Calculated properties

When the etch step (*O)3SiCl + HCl(g) → (*O)2SiCl2 + *OH (HCl breaking the Si-O back bond) on single-silanol-terminated (101) surface of α-cristobalite SiO2 with a hydroxyl density of 4.9 nm⁻² (1.63 nm² supercell) is calculated with r²SCAN+rVV10 (remark: charges from the smooth valence density), the total QTAIM charge of the gas-derived atoms at the transition state is -0.05 e and the net Bader charge on the atoms originating from the gas, with the products adsorbed is -0.05 e.
We ran hybrid DFT (HSE06) on V_O near the SiO2/Si3N4 interface (2-coordinated site (all Si) in amorphous SiO2, 5.1 Å away from interface 1) (remark: one site in one model; includes a wider rearrangement of the stack; not converged with the cell's size; this method missed its lab check) and found that its ε(+2/0) − E_VBM, a-Si3N4 is 1.01 eV, its Ec − E(+2/0), amorphous Si3N4 is 3.44 eV, its ε(+2/0) − E_VBM, a-SiO2 is 3.40 eV and its Ec − E(+2/0), amorphous SiO2 is 4.07 eV.
When an O atom (bonded to 2 In and 1 Ga; 3.24 Å from the defect) at an O vacancy (charge 0; the missing O was bonded to 1 In, 1 Ga and 1 Zn; nearest metals Ga at 1.4 Å, In at 1.8 Å, Zn at 2.0 Å, In at 3.6 Å and In at 3.8 Å) in amorphous In-Ga-Zn oxide (In:Ga:Zn = 2:1:1) is calculated with DFT (r2SCAN) (remark: such values missed their lab check; a learned potential made the glass), the electric quadrupole coupling constant C_Q of the O-17 nucleus is 4.91 MHz and the asymmetry parameter of the nuclear quadrupole interaction is 0.43.
We ran ωB97M-V//ωB97X-D3(BJ) on gas-phase Bi(SiH3)2 fragmentation yielding Bi(SiH3) and SiH3 (remark: not checked against measurements) and found that its ΔE_diss(0 K) is 2.04 eV.
We ran r²SCAN-D4//ωB97X-D3(BJ) on the gas-phase dissociation BiPh2 → BiPh + Ph (remark: not checked against measurements) and found that its ΔE_diss(0 K) is 2.05 eV.
We ran r²SCAN+rVV10 on initially pristine α-Al2O3(0001) with HF adsorbed at 10.2 nm⁻² (surface unit cell of 1.37 nm²) (remark: a rebuilt layer, which a real surface needn't reach; from a provisional projection) and found that its mean F-Al ICOHP for added F bonded to 2 Al is -4.97 eV and its mean ICOBI per F–Al bond, added F with 2 Al neighbours is 0.35.
We ran harmonic transition-state theory on optB88-vdW//rev-vdW-DF2 on *SiH2N(C(CH3)(NCH3))(CH3) → *Me-amd + *SiH2 on CoSi(100) (Co/Si-term.) (Me-amd: N,N'-dimethylacetamidinate) (remark: the same calculation in rev-vdW-DF2 missed its lab check on barriers) and found that its 200 °C forward rate constant, log10(k/s⁻¹) is 9.6, its 300 °C forward rate constant, log10(k/s⁻¹) is 10.1, its 400 °C forward rate constant, log10(k/s⁻¹) is 10.5 and its log10 of the site-normalized backward rate constant in s⁻¹ at unit coverages, 300 °C is 9.3.
When tetragonal (P42/nmc) HfO2 with Sc on 12.5% of the cation sites and Nb on 12.5% of the cation sites (stress-free, one quasi-random Hf24Sc4Nb4O64 cell) is calculated with DFT-PBEsol (remark: not checked against measurements), the calculated energy gap (counting any defect levels) is 3.2 eV.